DFT results

Task: estimate the LDA result for Fe3SnSe2 in No. 194.
Answer: single-crystal elastic constant C13 12.70 GPa, single-crystal elastic constant C33 44.33 GPa, single-crystal elastic constant C44 12.92 GPa, largest local magnetic moment (spin contribution) 2.506 μB, magnetocrystalline anisotropy energy (positive for an easy axis) 0.145 meV per atom and uniaxial magnetocrystalline anisotropy constant Ku (positive for easy axis) 1.333 MJ/m³